compound & symmetry & system & functional & remark & surface formation energy [J/m^2] & lab value \\
\hline
(001)-oriented orthorhombic ZrGaH$_{3}$ surface & Cmcm & 10.9 Å slab & LDA & doubtful: it includes the strain energy of another functional's geometry & 0.85 & - \\
(010)-oriented orthorhombic MgSiN$_{2}$ surface & - & 6.5 Å slab & LAK & doubtful: it includes the strain energy of another functional's geometry & 2.07 & - \\
(10$\bar{1}$0)-oriented trigonal TiCrSb$_{2}$ surface & P$\bar{3}$m1 & 10.5 Å slab & PET-OMat-S (machine-learned potential) & - & 0.93 & - \\
YNbO4 & P21 & (001) surface, 10.6 Å film & PBE & doubtful: it includes the strain energy of another functional's geometry & 1.72 & - \\
(110)-oriented B2 IrAl surface & Pm$\bar{3}$m & 10.6 Å slab & PBE & doubtful: it includes the strain energy of another functional's geometry & 1.95 & - \\
(010)-oriented orthorhombic RuTeSe surface & Pmn2$_{1}$ & 12.3 Å slab & PET-MAD-S 1.6 (machine-learned potential) & - & 0.97 & - \\
(11$\bar{2}$0)-oriented rhombohedral AuAg surface & R$\bar{3}$m & 5.8 Å slab & revPBE & doubtful: it includes the strain energy of another functional's geometry & 0.74 & - \\
(010)-oriented orthorhombic TaNbCS surface & Imm2 & 9.5 Å slab & PBEsol & - & 2.63 & - \\
(100)-oriented ferroelectric orthorhombic ZrO$_{2}$ surface & - & 10.5 Å slab & LDA & doubtful: it includes the strain energy of another functional's geometry & 1.68 & ZrO2 (monoclinic, P21/c): mean surface energy = 3.4 J/m² (surface enthalpy, anhydrous surface, averaged over facets, calorimetry on nanoparticles) \\
(100)-oriented monoclinic Ti$_{3}$CN$_{2}$ surface & C2/m & 13.5 Å slab & r2SCAN & - & 3.49 & - \\
(11$\bar{2}$0)-oriented rhombohedral CuTaO$_{3}$ surface & R$\bar{3}$c & 7.8 Å slab & PBEsol & - & 1.09 & - \\
(10$\bar{1}$0)-oriented trigonal SrCa$_{2}$F$_{6}$ surface & P$\bar{3}$m1 & 13.6 Å slab & PW91 & doubtful: it includes the strain energy of another functional's geometry & 0.84 & - \\
(001)-oriented MnP-type NiSi surface & Pnma & 14.1 Å slab & PBE & - & 1.88 & - \\
(100)-oriented monoclinic Mg$_{2}$Cd$_{2}$HgTeSe$_{4}$ surface & C2 & 9.7 Å slab & PBEsol & - & 0.57 & - \\
(110)-oriented tetragonal TaNbC$_{2}$ surface & P4/mmm & 6.6 Å slab & PBEsol & doubtful: it includes the strain energy of another functional's geometry & 1.91 & - \\
brookite TiO2 & Pbca & (010) surface, 13.8 Å film & AM05 & doubtful: it includes the strain energy of another functional's geometry & 0.86 & TiO2 (brookite, Pbca): mean surface energy = 1 J/m² (calorimetry) \\
(001)-oriented cubic PtSnS surface & P2$_{1}$3 & 6.1 Å slab & MACE-MPA-0+D3(BJ) (machine-learned potential) & - & 0.80 & - \\
(111)-oriented B32 LiCd surface & - & 15.5 Å slab & PBEsol & doubtful: it includes the strain energy of another functional's geometry & 0.69 & - \\
(100)-oriented tetragonal SrRu$_{2}$As$_{2}$ surface & I4/mmm & 4.2 Å slab & PBEsol & - & 1.53 & - \\
(100)-oriented orthorhombic Ga$_{2}$NAs surface & Pmn2$_{1}$ & 7.1 Å slab & PBEsol & - & 0.65 & - \\
(100)-oriented orthorhombic CdSb$_{2}$ surface & Pna2$_{1}$ & 22.7 Å slab & r2SCAN & - & 0.26 & - \\
(100)-oriented orthorhombic Ti$_{2}$Mo$_{2}$CN surface & Imm2 & 6.3 Å slab & PET-OMat-S (machine-learned potential) & - & 1.90 & - \\
(100)-oriented monoclinic TiTaGe$_{2}$Si$_{2}$ surface & C2 & 6.4 Å slab & rev-vdW-DF2 & doubtful: it includes the strain energy of another functional's geometry & 1.87 & - \\
(110)-oriented tetragonal TiNbRu$_{2}$ surface & P4/mmm & 4.3 Å slab & AM05 & doubtful: it includes the strain energy of another functional's geometry & 2.53 & - \\
(10$\bar{1}$0)-oriented wurtzite CdTe surface & - & 16.2 Å slab & revPBE & doubtful: it includes the strain energy of another functional's geometry & 0.12 & - \\
(110)-oriented L10 PtNi surface & P4/mmm & 5.7 Å slab & PBE & doubtful: it includes the strain energy of another functional's geometry & 2.34 & - \\
(110)-oriented cubic MnFe surface & Pm$\bar{3}$m & 9.7 Å slab & LDA & doubtful & 3.14 & - \\
TiS & P-6m2 & (11-20) surface, 6.5 Å film & optB88-vdW & doubtful: it includes the strain energy of another functional's geometry & 1.81 & - \\
(100)-oriented orthorhombic HfZrCN surface & Pmn2$_{1}$ & 9.7 Å slab & MACE-MPA-0 (machine-learned potential) & - & 2.65 & - \\
TaB & Cmcm & (001) surface, 9.4 Å film & PBE & doubtful: it includes the strain energy of another functional's geometry & 3.50 & - \\
(001)-oriented cubic Rh surface & Fm$\bar{3}$m & 17.2 Å slab & WC & doubtful: it includes the strain energy of another functional's geometry & 2.78 & - \\
(10$\bar{1}$0)-oriented hexagonal ZrN surface & P6$_{3}$/mmc & 8.2 Å slab & PET-OMat-S (machine-learned potential) & - & 1.51 & - \\